DFT results

At the r²SCAN+rVV10 level, a gain peak (mostly the O-H stretch of hydrogen-bonded OH bonded to Si; the higher in wavenumber of 2 such) in the infrared difference spectrum (after less before, reacting groups only, field normal to the surface, 20 cm-1 line width) of the step O-H* + RuCpEt(CO)2 → O-Ru(C5H5)(CO)2* + C2H6 on α-cristobalite SiO2(101) surface with 4.9 single silanol groups per nm² (1.6 nm² surface cell) (remark: such values missed their lab check in r2SCAN+rVV10; the product may have lower forms) shows a ν̃_harm of 3625 cm⁻¹.
At the r²SCAN+rVV10 level, the band of the O-H stretch of hydrogen-bonded OH bonded to Ga and In (one mode per cell) at the reacting site after the step O-ZrCl3* + H2O → O-ZrCl2(OH)* + HCl (earlier: ZrCl4 binds at O-H and loses Cl as HCl) on a-InGaZnO4 surface at a coverage of 6.9 OH/nm² (1.2 nm² surface cell) (remark: such values missed their lab check in r2SCAN+rVV10; one small patch, and a learned potential made the glass; other bonds also changed, which the equation doesn't show; the product may have lower forms) shows a ν̃_harm of 3302 cm⁻¹ and a harmonic frequency ω of the deuterated analog (D for H) of 2409 cm⁻¹.
According to r²SCAN+rVV10, the band of the Al-O stretch of OH bonded to two Al and Hf (the higher in wavenumber of 2 such; one mode per cell) at the reacting site before the step O-H* + (O)2HfCl2* → (O)3HfCl* + HCl (earlier: HfCl4 binds at O-H and loses Cl as HCl, then the grafted group loses Cl as HCl to another O-H) on hydroxylated α-Al2O3(0001) (15.3 bridging OH/nm²) (1.4 nm² surface cell) (remark: such values missed their lab check in r2SCAN+rVV10; less sure, as it couples to atoms that were held) has a ν̃_harm of 687 cm⁻¹.
According to PBEsol at r²SCAN's lattice, a phosphorus-on-gallium antisite defect (P_{Ga}) in 3C-GaP (charge +1, Td symmetry, local vibrational mode: the highest of 2, mostly of atoms other than the defect's P, in a phonon gap) (remark: its lab check passed, but had no case like this; the cell may be too small) has an ω_harm (64-site cell, 1 k-point) of 270 cm⁻¹.
According to RPBE at r²SCAN's lattice, the boron–fluorine complex (B_{C}–F_{i}) in 4H-SiC (4H polytype, charge +2, Cs symmetry, local vibrational mode: the 2nd highest of 2, an asymmetric Si-B-Si stretch) has a ν_harm of 1013 cm⁻¹.
According to DFT (r2SCAN), the tantalum–hydrogen complex (Ta_{W}–H_{i}) in 2H-WSe2 (2H polytype, at the measured lattice, charge 0, C2v symmetry, local vibrational mode: the 2nd highest of 3) has a ν_harm of 1366 cm⁻¹ and an ω_harm (defect H → D) of 968 cm⁻¹.
At the r²SCAN+rVV10 level, the band of the antisymmetric Si-C stretch of CH3 bonded to Si (mixed with the rock of CH3 bonded to Si; the lower in wavenumber of 2 such; one mode per cell) at the reacting site after the step N-H* + SiMe2(NMe2)2 → N-SiMe2(NMe2)* + HNMe2 on (0001) surface of β-Si3N4 bearing 6.0 NH2 and 6.0 NH per square nanometer (1.5 nm² surface cell) (remark: such values missed their lab check in r2SCAN+rVV10; the product may have lower forms) shows a ν̃_harm of 676 cm⁻¹ and a harmonic frequency ω of the deuterated analog (D for H) of 543 cm⁻¹.
At the r²SCAN+rVV10 level, the band of the symmetric Mo-O stretch of O bonded to Mo and Y (one mode per cell) at the reacting site after the step O-H* + MoO2Cl2 → O-MoO2Cl* + HCl on hydroxyl-bearing (111) face of Y2O3 (bixbyite structure) with 3.1 OH per nm² in bridging sites (1.9 nm² surface cell) (remark: such values missed their lab check in r2SCAN+rVV10; the product may have lower forms) shows a ν̃_harm of 972 cm⁻¹ and a harmonic frequency ω of the deuterated analog (D for H) of 972 cm⁻¹.
At the r²SCAN+rVV10 level, the band of the rock of CH3 bonded to N (mixed with the antisymmetric N-C stretch of CH3 bonded to N; the 2nd highest in wavenumber of 3 such; 6 modes per cell) at the reacting site after the step Ti(NMe2)4 → Ti(NMe2)3* + NMe2* on clean (111) surface of iridium (1.0 nm² surface cell) (remark: such values missed their lab check in r2SCAN+rVV10; the product may have lower forms) shows an intensity-weighted centroid of the harmonic frequencies of 1139 cm⁻¹ and a harmonic frequency ω of the deuterated analog (D for H) of 937 cm⁻¹.
According to DFT (PBEsol), the band of the umbrella of CH3 bonded to O (one mode per cell) at the reacting site before the step OMe* → O* + CH3* (earlier: OMe is adsorbed alone) on clean (110) surface of molybdenum (1.1 nm² surface cell) (remark: such values missed their lab check in r2SCAN+rVV10) has a ν̃_harm of 1378 cm⁻¹.
At the DFT (PBEsol) level, the band of the antisymmetric C-H stretch of CH3 bonded to O (6 modes per cell) at the reacting site after the step Si-H* + Hf(OMe)4 → Si-Hf(OMe)3* + MeOH on H-terminated Si(100)-(2×1) (one H per dimer atom) (1.2 nm² surface cell) (remark: the product may have lower forms) shows an intensity-weighted centroid of the harmonic frequencies of 2982 cm⁻¹.
According to RPBE at r²SCAN's lattice, F on O's site next to interstitial H in alpha-quartz GeO2 [P3121] (charge 0, C1 symmetry, local vibrational mode: the 3rd highest of 3, a bend or wag of H across its bond to Ge, in a phonon gap) (remark: its lab check passed, but had no case like this; may lie within the host's longitudinal optical band) has a ν_harm of 616 cm⁻¹.
At the DFT (r2SCAN) level, Si on Zr's site next to Si on Zr's site in monoclinic ZrO2 [P21/c] (charge 0, C1 symmetry, local vibrational mode: the 2nd highest of 3) (remark: its lab check passed, but had no case like this) shows a ν_harm of 888 cm⁻¹, an ω_harm (72-site cell, 1 k-point) of 896 cm⁻¹ and a harmonic frequency with ³⁰Si replacing ²⁸Si at both Si sites of the defect of 877 cm⁻¹.
At the r²SCAN+rVV10 level, the band of the antisymmetric In-C stretch of CH3 bonded to In (one mode per cell) at the reacting site after the step InMe3 → InMe2* + Me* on clean (0001) surface of ruthenium (1.0 nm² surface cell) (remark: such values missed their lab check in r2SCAN+rVV10; the product may have lower forms) shows a ν̃_harm of 470 cm⁻¹ and a harmonic frequency ω of the deuterated analog (D for H) of 432 cm⁻¹.
According to r²SCAN+rVV10, a gain peak (mostly the umbrella of CH3 bonded to N) in the infrared difference spectrum (after less before, reacting groups only, field normal to the surface, 20 cm-1 line width) of the step SiMe3(NMe2) → SiMe3* + NMe2* on clean (111) surface of rhodium (1.0 nm² surface cell) (remark: such values missed their lab check in r2SCAN+rVV10; the product may have lower forms) has a ν̃_harm of 1433 cm⁻¹.
According to RPBE at r²SCAN's lattice, the boron–iron complex (B_{Ga}–Fe_{Ga}) in wurtzite GaN [P63mc, No. 186] (charge 0, C1 symmetry, local vibrational mode: the highest of 7) (remark: may lie within the host's longitudinal optical band) has a ν_harm of 757 cm⁻¹.
According to RPBE at r²SCAN's lattice, Sb on Si's site next to interstitial F in zinc-blende SiGe [F-43m] (an ordered alloy, charge 0, Cs symmetry, local vibrational mode: the highest of 5 found about its light atoms, mostly of atoms other than the defect's F) (remark: the defect has a further local mode, which wasn't calculated) has an ω_harm (64-site cell, 1 k-point) of 427 cm⁻¹.
According to RPBE at r²SCAN's lattice, the gallium–nitrogen complex (Ga_{As}–N_{As}) in ZB GaAs (charge -2, Cs symmetry, local vibrational mode: the 2nd highest of 3) has an ω_harm (64-site cell, 1 k-point) of 438 cm⁻¹.
At the DFT (PBEsol) level, the band of the scissor of CH2 bonded to two C (mixed with the antisymmetric deformation of CH3 bonded to C; one mode per cell) at the reacting site after the step O-H* + Si(nPr)Cl3 → O-Si(nPr)Cl2* + HCl on hydroxylated monoclinic HfO2(-111), with 2.3 terminal OH and 2.3 bridging OH per nm² (1.3 nm² cell) (remark: such values missed their lab check in r2SCAN+rVV10; the product may have lower forms) shows a ν̃_harm of 1414 cm⁻¹.
According to hybrid DFT (HSE06), the carbon–fluorine complex (C_{Ge}–F_{i}) in diamond-cubic Ge (at the measured lattice, charge +1, Cs symmetry, local vibrational mode: the 2nd highest of 4) has an ω_harm (64-site cell, 1 k-point) of 563 cm⁻¹.
At the r²SCAN+rVV10 level, the band of the C-H stretch of CH bonded to two C (one mode per cell) at the reacting site after the step RuCp2 → Ru(C5H5)* + C5H5* on clean (111) surface of copper (0.9 nm² surface cell) (remark: such values missed their lab check in r2SCAN+rVV10; the product may have lower forms) shows a ν̃_harm of 3130 cm⁻¹, an anharmonic wavenumber estimated from a Morse potential of 2997 cm⁻¹ and a harmonic frequency ω of the deuterated analog (D for H) of 2313 cm⁻¹.
According to r²SCAN+rVV10, the band of the antisymmetric Si-C stretch of CH3 bonded to Si (mixed with the rock of CH3 bonded to Si; 2 modes per cell) at the reacting site after the step O-H* + SiMe3(NMe2) → O-SiMe3* + HNMe2 on TiN(111), with a full layer of O in the places of the next N, and H on one O in three (0.9 nm² cell) (remark: such values missed their lab check in r2SCAN+rVV10; an idealized termination; the product may have lower forms) has an intensity-weighted centroid of the harmonic frequencies of 688 cm⁻¹ and a harmonic frequency ω of the deuterated analog (D for H) of 557 cm⁻¹.
At the DFT (PBEsol) level, the nitrogen–phosphorus complex (N_{S}–P_{S}) in 2H-MoS2 (2H polytype, at the measured lattice, charge 0, C3v symmetry, local vibrational mode: the highest of 2, 2-fold degenerate) (remark: the structure may be metastable in r2SCAN) shows a ν_harm of 650 cm⁻¹.
At the DFT (r2SCAN) level, the boron–hydrogen complex (B_{In}–H_{i}) in ZB InP (charge +1, C3v symmetry, local vibrational mode: the 3rd highest of 10, a bend or wag of H across its bond to P, 2-fold degenerate) shows a ν_harm of 564 cm⁻¹, an ω_harm (64-site cell, 1 k-point) of 579 cm⁻¹ and an ω_harm (defect H → D) of 420 cm⁻¹.